Simulation summary

harmonic transition-state theory on rev-vdW-DF2 run on HCOOH(ads) → HCOO(ads) + H(ads) on Ir(111) at a Cl precoverage of 7.8 nm⁻², 1.03 nm² cell (remark: this method missed its lab check on clean surfaces' barriers; the search may have missed a lower arrangement of the layer) finished: decadic logarithm of the forward rate coefficient in s⁻¹ at 200 °C = 1.7, decadic logarithm of the forward rate coefficient in s⁻¹ at 300 °C = 3.2, decadic logarithm of the forward rate coefficient in s⁻¹ at 400 °C = 4.4, log10 of the reverse reaction rate per site in s⁻¹ at unit coverages and 300 °C = 6.6, common logarithm of the reaction probability per surface collision from the gas phase at 300 °C, layer blocking not included = -10.0
harmonic transition-state theory on RPBE//rev-vdW-DF2 run on CH3OH(ads) → CH2OH(ads) + H(ads) on Ru(0001) at a CO precoverage of 9.8 nm⁻², 1.02 nm² cell finished: decadic logarithm of the forward rate coefficient in s⁻¹ at 200 °C = -0.5, decadic logarithm of the forward rate coefficient in s⁻¹ at 300 °C = 1.8, decadic logarithm of the forward rate coefficient in s⁻¹ at 400 °C = 3.4, log10 of the reverse reaction rate per site in s⁻¹ at unit coverages and 300 °C = 5.9
harmonic transition-state theory on RPBE//rev-vdW-DF2 run on elementary step Rh(hfac)(CO)2* → Rh(CF3C(O)CC(CF3)O)(CO)2* + H* on NH-precovered Rh(211) (5.6 NH/nm²), 1.78 nm² cell, hfac: hexafluoroacetylacetonate (remark: may be too fast, as any rise to the separated fragments isn't counted; the reactant is unbound in this method, so this means little) finished: decadic logarithm of the forward rate coefficient in s⁻¹ at 200 °C = 0.2, decadic logarithm of the forward rate coefficient in s⁻¹ at 300 °C = 2.4, decadic logarithm of the forward rate coefficient in s⁻¹ at 400 °C = 4.0
harmonic transition-state theory on r²SCAN+rVV10//rev-vdW-DF2 run on reaction Hf(MeCp)2(NH)* → Hf(MeCp)2N* + H* on Hf/N-terminated HfN(100) (remark: the same calculation in rev-vdW-DF2 missed its lab check on barriers; an adsorbate's ring lies on the surface, and has nearly left its metal) finished: decadic logarithm of the forward rate coefficient in s⁻¹ at 200 °C = -4.7, decadic logarithm of the forward rate coefficient in s⁻¹ at 300 °C = -1.6, decadic logarithm of the forward rate coefficient in s⁻¹ at 400 °C = 0.6, log10 of the reverse reaction rate per site in s⁻¹ at unit coverages and 300 °C = -2.6